{"formula": "Mn(OH)Br", "sg": "P63mc", "xc": "r²SCAN+rVV10", "magnetic moment [μB/atom]": 0.00}
{"formula": "Ti8MoIr", "sg": "P4/m", "xc": "r²SCAN", "magnetic moment [μB/atom]": 0.00}